compound; space group; system; functional; electronic DOS in a window of about ±0.2 eV centered on the Fermi energy [states/eV per atom]
AuRuZrSc; P4mm; on the lattice of ScZrRuRh; LDA; 0.658